Calculated properties

| formula | symmetry | system | theory | remark | result |
|---|---|---|---|---|---|
| MgSn2F6 | No. 14 | - | DFT (r2SCAN) | without LO-TO splitting | highest phonon wavenumber at q = 0 (without LO–TO splitting) 493 cm⁻¹ |
| LaAl3(BO3)4 | No. 155 | T/K = 300 | DFT (r2SCAN) | - | lattice thermal conductivity along the a axis within a single 100 nm grain 7.7 W/m-K; κL ∥ b (within one 100 nm grain) 7.7 W/m-K; single-grain lattice thermal conductivity κl (c axis, 100 nm grain) 6.8 W/m-K |
| BaY2PdO5 | No. 127 | - | DFT (r2SCAN) | - | mean phonon frequency ⟨ω⟩ for Ba atoms 100 cm⁻¹; mean phonon frequency ⟨ω⟩ for Y atoms 185 cm⁻¹; mean phonon frequency ⟨ω⟩ for Pd atoms 214 cm⁻¹; mean phonon frequency ⟨ω⟩ for O atoms 380 cm⁻¹ |
| Nb3Al3C | No. 227 | - | DFT (r2SCAN) | - | ρ(300 K) 76 μΩ·cm |
| MgGeF6 | R-3 | at 300 K | DFT (r2SCAN) | - | lattice thermal conductivity along the a axis within a single 100 nm grain 5.5 W/m-K; κL ∥ b (within one 100 nm grain) 5.5 W/m-K; single-grain lattice thermal conductivity κl (c axis, 100 nm grain) 7.0 W/m-K |
| Sr3W2O9 | R-3c | - | DFT (r2SCAN) | - | mean ε∞ 3.84 |
| Th2N2S | P-3m1 | - | DFT (r2SCAN) | - | root-mean-square displacement of Th along one axis at 0 K 0.026 Å; root-mean-square displacement of N along one axis at 0 K 0.055 Å; root-mean-square displacement of S along one axis at 0 K 0.051 Å |
| RbCr5S8 | No. 12 | - | DFT (r2SCAN) | - | constant-volume specific heat capacity at 298 K 0.514 J/g·K |
| ScInTe3 | Cmc21 | - | r2SCAN+rVV10 and r2SCAN | - | average longitudinal optical (LO) phonon energy 25 meV |
| ZrSnTe4 | No. 36 | electrons | r2SCAN with spin–orbit coupling | The undoped crystal's own electrons and holes change the coefficient by 10 μV/K or more up to 10¹⁹ per cm³ at 600 K and up to 10²⁰ at 900 K, and the second set's often at heavier doping and lower temperature too. Those values, of which some even have their sign reversed, hang on the gap, and on giving electrons and holes the same relaxation time. r2SCAN usually makes a gap too narrow. HSE06 gives these bands a gap of 0.50 eV | thermopower at 300 K for a doping level of 1e+18 cm⁻³ -471 uV/K; thermopower at 300 K for a doping level of 1e+19 cm⁻³ -284 uV/K; thermopower at 300 K for a doping level of 1e+20 cm⁻³ -126 uV/K; thermopower at 300 K for a doping level of 1e+21 cm⁻³ -29 uV/K |
| PbZrO3 (lead zirconate) | No. 8 | - | DFT (r2SCAN) | - | constant-volume specific heat capacity at 298 K 0.301 J/g·K |
| Ca2FeTaO6 | No. 14 | - | r2SCAN+U and HSE06 | - | maximum polar LO phonon wavenumber 755 cm⁻¹ |